DFT results

r²SCAN run on MoRu3Ga2 (space group P4/mmm) finished: E_form = -0.2 eV atom⁻¹
r²SCAN run on La₂PdSi₃ (space group Imm2) finished: number of electrons in occupied 5d states per La atom = 2.2, occupied La 5d band centre relative to EF = -2.44 eV, number of electrons in occupied 4f states per La atom = 0.2, occupied La 4f band centre relative to EF = -1.79 eV, number of electrons in occupied 4d states per Pd atom = 9.2, occupied Pd 4d band centre relative to EF = -3.59 eV
r²SCAN run on OsOF₃ (space group P2₁2₁2₁) finished: pressure coefficient of the band gap dE_g/dP = -17.1 meV/GPa, calculated bandgap volume deformation potential αV = 0.75 eV, calculated V(∂Eg^dir/∂V) = 1.23 eV, log-log slope of magnetic moment versus volume = 0.78, modulus of hydrostatic compression = 44.0 GPa
r2SCAN+rVV10 run on C₁₄H₁₂B₂F₈N₂O₂ (space group P2₁/c) finished: average C Bader charge = 0.36 e, average H Bader charge = 0.15 e, average B Bader charge = 2.52 e, average O Bader charge = -1.14 e, average N Bader charge = -1.33 e, average F Bader charge = -0.86 e
r2SCAN+U run on LiCoGeO₄ (space group Imma) finished: number of electrons in occupied 3d states per Co atom = 7.2, centroid of the occupied Co 3d PDOS (E_VBM = 0) = -1.53 eV, number of electrons in occupied 4s states per Ge atom = 0.6, centroid of the occupied Ge 4s PDOS (E_VBM = 0) = -7.33 eV, number of electrons in occupied 4p states per Ge atom = 0.9, centroid of the occupied Ge 4p PDOS (E_VBM = 0) = -4.70 eV
r²SCAN run on Y₂ScRhGa₃Si₂ (space group Amm2) finished: number of electrons in occupied 4s states per Ga atom = 1.0, occupied Ga 4s band centre relative to EF = -7.30 eV, number of electrons in occupied 4p states per Ga atom = 2.2, occupied Ga 4p band centre relative to EF = -3.75 eV, number of electrons in occupied 3p states per Si atom = 3.0, occupied Si 3p band centre relative to EF = -3.23 eV
r2SCAN+rVV10 run on USnBr6 (space group P-1) finished: C45 = -0.2 GPa, C46 = 0.0 GPa, C56 = 0.5 GPa
r²SCAN run on Cs₂Al₂O₃F₂ (space group C2/m) finished: E_form = -3.1 eV atom⁻¹
r²SCAN run on NbAu₃Zn₂ (space group P4/mmm) finished: E_form = -0.2 eV atom⁻¹
r²SCAN run on Mg₃Ga₂ (space group P4/mbm) finished: rigidity modulus = 23.7 GPa, elastic modulus = 61.8 GPa, Poisson ratio = 0.30, ρ = 3.56 g/cc, modulus of hydrostatic compression = 50.9 GPa, Ranganathan–Ostoja-Starzewski anisotropy index = 1.3
r²SCAN run on Fe6NiIr (space group P4/mmm) finished: number of electrons in occupied 3d states per Fe atom = 6.7, occupied Fe 3d band centre relative to EF = -2.88 eV, number of electrons in occupied 3d states per Ni atom = 8.7, occupied Ni 3d band centre relative to EF = -3.16 eV, number of electrons in occupied 5d states per Ir atom = 8.1, occupied Ir 5d band centre relative to EF = -3.56 eV
r2SCAN+rVV10 run on Y6Sb3AsSe2 (space group C2/m) finished: atomic volume = 27 Å³ per atom